formula  case  method  remark  vertical level above valence band of 4H-SiC (charge -1 to -2) [eV]  relaxation energy after the vertical transition (charge -1 to -2) [eV]  vertical level above valence band of 4H-SiC (charge -2 to -1) [eV]  relaxation energy after the vertical transition (charge -2 to -1) [eV]  mass-weighted displacement ΔQ between the charge states (-1/-2) [amu^½ Å]
C on Si's site near the interface of nitrided SiO2 on the polar faces of 4H-SiC  3.9 Å into the 4H-SiC from interface 2, the C face, (000-1), of 4H-SiC against nitrided SiO2, at a site bonded to 4 C  HSE  one site in one model; a metastable level; this method missed its lab check  3.75  0.73  2.02  1.00  1.4